When the reaction O-H* + HfCp(OMe)3 → O-Hf(OMe)3* + CpH (HfCp(OMe)3 = (cyclopentadienyl)trimethoxohafnium) at a full inhibitor layer of (dimethylamino)trimethylsilane (bound by SiMe3(NMe2) + H* → SiC3H9* + C2H7N; 2.5 per nm²), less one molecule per cell, on amorphous HfO2 with 6.7 OH per nm² (1.19 nm² cell, gas at 10 Pa) is calculated with transition-state theory on optB88-vdW//r2SCAN+rVV10 (remark: not checked against measurements; one patch of a glass that a learned potential made; with estimated vibrations), the Arrhenius activation energy referenced to the adsorbed state at 250 °C is 0.83 eV, the log10 of the forward rate constant from the adsorbed state (s⁻¹) at 250 °C is 4.0, the log10(k_rev/s⁻¹) at 250 °C is -2.0 and the log10 of the fraction of impinging molecules that react at 250 °C is -3.7.

We ran transition-state theory on optB88-vdW//r2SCAN+rVV10 on the reaction Co(CO)3(NO) → Co(CO)2(NO)* + CO at a full inhibitor layer of (dimethylamino)trimethylsilane (bound by SiMe3(NMe2) + H* → SiC3H9* + C2H7N; 0.7 per nm²) on methylated amorphous SiO2 with 2.8 × 10¹⁴ Si-CH3/cm² and 1.4 × 10¹⁴ OH/cm² (SiOCH model) (1.45 nm² supercell, gas pressure 10 Pa) (remark: not checked against measurements; from a constrained structure, not a true saddle; one patch of a glass that a learned potential made; the slab may have a lower form; with estimated vibrations) and found that its Arrhenius activation energy referenced to the adsorbed state at 250 °C is 1.36 eV, its log10 of the forward rate constant from the adsorbed state (s⁻¹) at 250 °C is 0.2, its log10(k_rev/s⁻¹) at 250 °C is 12.1 and its log10 of the fraction of impinging molecules that react at 250 °C is -10.7.

We ran transition-state theory on r2SCAN+rVV10 on the reaction Ru(tmm)(CO)3 → Ru(tmm)(CO)2* + CO* (Ru(tmm)(CO)3 = tricarbonyl(trimethylenemethane)ruthenium) at a full inhibitor layer of diethyl sulfide (bound by Et2S → C4H9S* + ½ H2; 2.7 per nm²) on bare Cu(111) (1.48 nm² cell, gas at 10 Pa) (remark: not checked against measurements; the inhibitors move aside, over an unknown barrier; the top may be a constrained point on the way into the layer; with estimated vibrations) and found that its Arrhenius activation energy referenced to the adsorbed state at 250 °C is 0.80 eV, its log10 of the attempt frequency for reaction from the adsorbed state in s⁻¹ at 250 °C is 12.6, its log10 of the forward rate constant from the adsorbed state (s⁻¹) at 250 °C is 4.9, its log10(k_rev/s⁻¹) at 250 °C is 9.2 and its log10 of the forward turnover frequency in s⁻¹ at 250 °C, neglecting the reverse reaction is -5.8.

We ran transition-state theory on r2SCAN+rVV10 on the reaction F* + Hf(NMe2)4 → NMe2* + HfF(NMe2)3 (Hf(NMe2)4 = tetrakis(dimethylamido)hafnium) on F/TiN(111) (1 ML, adsorbed at the next-layer N sites) (0.93 nm² supercell, gas pressure 10 Pa) (remark: this method missed its lab check on sticking probabilities; crowded by its periodic images; the saddle may be that of another motion) and found that its Arrhenius activation energy referenced to the adsorbed state at 250 °C is 1.54 eV, its log10 of the attempt frequency for reaction from the adsorbed state in s⁻¹ at 250 °C is 10.6, its log10 of the forward rate constant from the adsorbed state (s⁻¹) at 250 °C is -4.2 and its log10 of the fraction of impinging molecules that react at 250 °C is -18.3.

We ran transition-state theory on optB88-vdW//r2SCAN+rVV10 on the reaction C11H19O2* + H2 → Hthd + H* at a full inhibitor layer of 2,2,6,6-tetramethyl-3,5-heptanedione (enol) (bound by Hthd → C11H19O2* + ½ H2; 1.9 per nm²) on bare Ru(0001) (1.57 nm² cell, gas at 10 Pa) (remark: r2SCAN+rVV10 missed its lab check on layers' densities and losses; a barrierless path may exist) and found that its Arrhenius activation energy referenced to the adsorbed state at 250 °C is 0.58 eV, its log10 of the forward rate constant from the adsorbed state (s⁻¹) at 250 °C is 6.1, its log10(k_rev/s⁻¹) at 250 °C is 6.3 and its log10 of the fraction of impinging molecules that react at 250 °C is -5.8.

We ran transition-state theory on r2SCAN+rVV10 on the reaction SiH2(NEt2)2 → SiH(NEt2)2* + H* (SiH2(NEt2)2 = bis(diethylamino)silane) at a full inhibitor layer of aniline (bound by aniline → C6H6N* + ½ H2; 2.7 per nm²), less one molecule per cell, on W (110), bare (1.48 nm² supercell, gas pressure 10 Pa) (remark: not checked against measurements; an unconfirmed saddle; with estimated vibrations) and found that its Arrhenius activation energy referenced to the adsorbed state at 250 °C is 0.01 eV, its log10 of the attempt frequency for reaction from the adsorbed state in s⁻¹ at 250 °C is 13.1, its log10 of the forward rate constant from the adsorbed state (s⁻¹) at 250 °C is 12.9, its log10(k_rev/s⁻¹) at 250 °C is 12.6 and its log10 of the fraction of impinging molecules that react at 250 °C is 0.0.